Calculated properties

| compound | space group | system | theory | remark | result |
|---|---|---|---|---|---|
| tantalum mononitride | #187 | WC-type, equibiaxial tensile strain in the (0001) plane, relaxed along the plane normal | RPBE | - | mean in-plane true stress (at 12% biaxial strain) 53.5 GPa; mean in-plane true stress (at 14% biaxial strain) 56.8 GPa |
| Ru(0001), with a quarter layer of O in hcp hollows (2×2), after adsorbing 4.0 F per nm² | - | 1.01 nm² cell | r²SCAN+rVV10 | - | number of broken back bonds in the cell 0.0 |
| pristine Mo(110) | - | I atom (bonded to 3 Mo of the surface) of reacted EtI (split into C2H5 (on Mo) and I (on Mo)), adsorbed at an areal density of 0.89/nm² | PBEsol ΔSCF on r²SCAN+rVV10 geometries | not checked against measurements; other products may be lower | core-level I 3d5/2 binding-energy shift (relative to I bonded to C in gaseous EtI, after adding the adsorbate-free surface's work function) -1.46 eV |
| silicon-doped wurtzite Al0.67Sc0.33N (6.25% of the cation sites) with 2.08% compensating cation vacancies | - | fully relaxed Al28Sc16Si3N48 supercell, one special quasi-random structure | LDA | the same calculation in r2SCAN+rVV10 missed its lab check | electromechanical coupling kt² 24.3 % |
| amorphous indium-zinc oxide (1:3 In:Zn) | - | Zn atom (neighbours O at 1.94, 1.97, 1.98 and 2.11 Å; nearest metal Zn at 2.80 Å; 2.64 Å from the defect) at an O vacancy (charge +2; the missing O was bonded to 2 In and 2 Zn; nearest metals In at 2.1 Å, Zn at 2.6 Å, Zn at 2.6 Å, In at 2.7 Å and Zn at 3.2 Å) | r²SCAN | such values missed their lab check; a learned potential made the glass; includes a lasting rearrangement of the glass; the sign means little, as η is near 1 | quadrupole coupling C_Q of ⁶⁷Zn -14.5 MHz; field-gradient asymmetry η 0.99 |
| diamond cubic elemental silicon | #227 | F–Au complex (F_i–Au_Si), spin magnetic moments of 2 and 1 μB in charge states 0 and -1, respectively | r²SCAN | it has rearranged away from the named sites; the spin is unsure; a lower electronic state was found; one vibration describes it poorly; such values missed their lab check | Huang Rhys factor (charge 0, from the geometry of charge -1) 20; effective phonon energy (charge 0, along the 0/-1 configuration coordinate) 10 meV; Huang Rhys factor (charge -1, from the geometry of charge 0) 15; effective phonon energy (charge -1, along the 0/-1 configuration coordinate) 9 meV; emission width at 0 K (hole capture at charge -1) 0.06 eV |
| Co at the Σ7 (111) twist grain boundary in fcc Cu | - | taking the place of copper atoms, 2.58 solute atoms per square nanometre | r²SCAN + Landauer transport | this method missed its lab check on pure metals' clean boundaries; the solute hardly binds there; the solute's site lies off the boundary plane; the solute changed the boundary's structure; the functionals differ widely on the added resistance; what a magnetic solute adds depends strongly on the functional; may not be converged | specific resistance of one spin channel alone (spin up) 0.219 fΩ m²; specific resistance of one spin channel alone (spin down) 0.414 fΩ m² |
| GaN (P63mc) with Se on 2.08% of the N sites (9.2×10²⁰ cm⁻³) | - | periodic array of neutral dopants, at the undoped r2SCAN lattice, no spin-orbit coupling | TASK on r²SCAN geometries | not checked against measurements | Fermi level above the conduction band edge (undoped host with as many electrons in rigid bands) 1.155 eV; density of states at the Fermi level (undoped host with as many electrons in rigid bands) 1.6e+21 per eV per cm³ |
| bare TiN(100) slab | - | reaction SiMe3(NEt2) → SiMe3* + NEt2* (SiMe3(NEt2) = (diethylamino)trimethylsilane), 10 Pa gas pressure, 1.16 nm² cell | transition-state theory on rev-vdW-DF2//r²SCAN+rVV10 | this method missed its lab check on sticking probabilities; the product can fall back, so it assumes a further step that takes 1 s; with estimated vibrations | log10 of the net rate per site in s⁻¹, ignoring competing reactions (150 °C) -14.0; log10 of the net rate per site in s⁻¹, ignoring competing reactions (250 °C) -14.1; log10 of the net rate per site in s⁻¹, ignoring competing reactions (350 °C) -14.2; log10 of the net rate per site in s⁻¹, ignoring competing reactions (450 °C) -14.2 |
| hydroxyl-covered (0001) face of alpha-Al2O3 with 15.3 bridged OH groups/nm² | - | band of the O-H stretch of hydrogen-bonded OH bonded to two Al and Mo (the lower in wavenumber of 2 such; one mode per cell) at the reacting site after the step O-H* + MoOCl4 → O-MoOCl3* + HCl, 1.4 nm² surface cell | GGA-PBEsol | the product may have lower forms | mean length of the stretching bonds 1.000 Å |
| amorphous indium-zinc oxide (1:1 In:Zn) | - | O atom (bonded to 3 In; 3.61 Å from the defect) at an O vacancy (charge +2; the missing O was bonded to 4 In; nearest metals In at 2.3 Å, In at 2.3 Å, In at 2.3 Å, In at 2.5 Å and In at 3.3 Å) | r²SCAN | such values missed their lab check; a learned potential made the glass; the structure isn't a minimum in HSE06; includes a lasting rearrangement of the glass | quadrupole coupling C_Q of ¹⁷O 4.11 MHz; field-gradient asymmetry η 0.29 |
| wurtzite zinc(II) oxide | - | As substitutional on O (AsO), [defect] = 1×10²⁰ cm⁻³, q = -1, ignoring scattering from mobile carriers | PBEsol (partly with r²SCAN force constants) + T-matrix and Boltzmann transport | the same calculation in r2SCAN missed its lab check on dopants that give free carriers; the longest shear waves are probably too slow | mean phonon-defect scattering rate from the mass change alone (0.5 THz) 0.010 ns⁻¹; mean phonon-defect scattering rate from the mass change alone (1 THz) 0.16 ns⁻¹ |
| low-density a-InGaZnO4 (ρ = 5.24 g/cm³) | - | O atom (bonded to 1 In, 1 Ga and 1 Zn; 3.44 Å from the defect) at an O vacancy holding one H (charge -1; as H on metal; the missing O was bonded to 1 In, 1 Ga and 1 Zn; nearest metals Ga at 1.8 Å, Zn at 2.1 Å, In at 2.3 Å, Zn at 2.9 Å and Zn at 3.2 Å) | r²SCAN | not checked against measurements; a learned potential made the glass; it may ionize in a larger cell; metals trap two of the electrons, and in HSE06 such forms are almost never as stable as charge +1; without the cell's charged background, about 0.2 eV higher per unit of positive charge; with the core hole its sign may differ | initial-state O 1s binding-energy shift (relative to its element's mean in the defect-free film) 0.02 eV; initial-state O 1s binding-energy shift (relative to the same atom without the defect) 0.12 eV |
| C2H4 on Ni-terminated δ-Ni2Si(100), axes b < a < c | - | - | optB88-vdW//rev-vdW-DF2 | the same calculation in rev-vdW-DF2 missed its lab check on binding energies | harmonic free energy of adsorption at 10 Pa (200 °C) -0.14 eV; harmonic free energy of adsorption at 10 Pa (300 °C) 0.09 eV; harmonic free energy of adsorption at 10 Pa (400 °C) 0.32 eV |
| Al(CH2CHCH2)(C2H5)* dissociation into Al(CH2CHCH2)* and C2H5* on the Al/Ni-terminated NiAl(110) surface | - | - | r²SCAN+rVV10//rev-vdW-DF2 | the same calculation in rev-vdW-DF2 missed its lab check | activation barrier from the adsorbed reactant 0.91 eV |
| interstitial H atom near the interface of Al2O3 with Al0.25Ga0.75N(0001) | - | 4.6 Å into the Al0.25Ga0.75N from interface 1, the Ga face, (0001), of Al0.25Ga0.75N against Al2O3, bonded to 1 N at charge +1, bonded to 1 Al + 2 Ga at charge -1 | TASK | one site in one model; the H stays a proton, with its electrons on the stack's own atoms; its depth differs with its charge; the same calculation in HSE06 missed its lab check | effective correlation energy U (charge 0) -2.17 eV |